Computed values

Crystal, Space group, Case, Theory, Remark, Result, observed
MoIr2Zn, P4/mmm, -, HSE, -, volume 14.1 Å³ per atom, -
Cs2TlInTe2, Pm, 2 + 2 superlattice, AK13, -, mean electronic relative permittivity 5.213; long-wavelength refractive index (mean over directions) 2.283, -
LaF2Cl, R-3m, -, DD-RSH-CAM, -, computed smallest direct gap 9.498 eV, -
Ni2AlFe3, P3m1, -, DFT-LDA, -, magnetic moment 0.88 μB per atom, -
AgTaWMo, Cmm2, -, GGA-PBEsol, without LO-TO splitting, highest zone-center phonon 214 cm⁻¹, -
InAgSe2, R-3m, under biaxial strain of -1.5% in the (11-20) plane, r2SCAN+D4, -, computed band gap 0.00 eV, "unstrained InAgSe2 (chalcopyrite, I-42d): band gap 1.2 eV (direct)"
V2TiC2, R-3m, -, TM, -, density of states within about 0.2 eV of the Fermi level 0.342 states/eV per atom, -
Pd3Nb, P63/mmc, -, rMS-RPBEl, doubtful: it includes the strain energy of another functional's geometry, formation energy -0.46 eV per atom, -
CuHg2InTeS3, P1, -, GGA-PBEsol, without LO-TO splitting, highest zone-center phonon 300 cm⁻¹, -
Si3GeO8, Pmmm, -, SevenNet-0 (machine-learned potential), -, formation energy -2.37 eV per atom, -
ilmenite-type NbNaO3, -, "+2% (0001) biaxial strain, out-of-plane dimension fixed", r²SCAN, without LO-TO splitting, highest zone-center phonon 775 cm⁻¹, -
RuCaAs, P-6m2, -, GGA-PBEsol, -, formation energy -0.44 eV per atom, -
Ga3In3Sb2P4, Cm, under biaxial strain of -0.8% in the (001) plane, r²SCAN, -, lowest optical phonon at the zone centre (negative if imaginary) 33.53 cm⁻¹, -
AlW2MoN4, P3m1, -, r2SCAN+SOC, -, volume 11.4 Å³ per atom, -
Zr2NaAsTe2, R-3m, -, DFT-LDA, -, volume 23.9 Å³ per atom, -
SnMgN2, Cm, fixed MgGeN2 cell, r²SCAN, -, lowest optical phonon at the zone centre (negative if imaginary) 78.91 cm⁻¹; mean electronic relative permittivity 5.291; long-wavelength refractive index (mean over directions) 2.300, -
NiTaHfSi3, Amm2, -, SCAN, -, density of states within about 0.2 eV of the Fermi level 0.469 states/eV per atom, -
AlNaP2S6, C2, -, HSE06+D3, -, computed band gap 3.80 eV, -
ordered Sc2Se0.5S2.5, Pm, -, GGA-PBEsol, doubtful, mean electronic relative permittivity 8.001; long-wavelength refractive index (mean over directions) 2.829, -
BeCd4Se5, I-4, -, MACE-MPA-0 (machine-learned potential), without LO-TO splitting, highest zone-center phonon 420 cm⁻¹, -
ZnTi6Si, P-6m2, -, PET-OMat-S (machine-learned potential), without LO-TO splitting, highest zone-center phonon 320 cm⁻¹, -
ordered FeSn0.5Ge0.5, P4/mmm, -, r²SCAN, -, volume 13.3 Å³ per atom, -
PtNb4, R-3m, -, GGA-PBEsol, -, bulk modulus 208 GPa, -
MgScY2, P4mm, -, r2SCAN+SOC, -, volume 28.5 Å³ per atom, -
Ba2AgBr5, C2/c, fixed AgPb2Br5 cell, r²SCAN, -, lowest optical phonon at the zone centre (negative if imaginary) 28.03 cm⁻¹; mean electronic relative permittivity 3.862; long-wavelength refractive index (mean over directions) 1.965, -
Pb4S3Se, C2/m, -, PET-OMat-S (machine-learned potential), -, bulk modulus 49 GPa, -
AuSrAs, P63/mmc, -, r²SCAN, -, volume 24.9 Å³ per atom, -
ordered Cd0.75Hg0.25S0.5Se0.5, R3m, under biaxial strain of +3% in the (10-10) plane, GGA-PBEsol, without LO-TO splitting, highest zone-center phonon 271 cm⁻¹, -
Ag2AlInSeS3, P1, -, r²SCAN, -, electron effective mass 0.18 electron masses, -
monoclinic Ag2CO3, -, under biaxial strain of -0.75% in the (010) plane, r²SCAN, -, longest distance from O to its first shell of neighbours 1.295 Å; strain normal to the (010) plane 0.645 %, -
ordered CaSi1.5Ge0.5O5, P-1, -, TASK, -, computed band gap 6.32 eV, -
RhAl3S6, R-3, +1.6% uniaxial strain along [0001], PET-OMat-S (machine-learned potential), -, "energy relative to the unstrained cell 1.553 meV/atom; uniaxial stress, positive in tension 1.658 GPa", -